First-principles data

We ran HSE06+D3(BJ) on Cu2HfSe3 [P21/m] and found that its calculated band gap is 1.15 eV.

We ran PBEsol on Ga5P2As2Sb [Cm, no. 8] and found that its calculated band gap is 0.50 eV.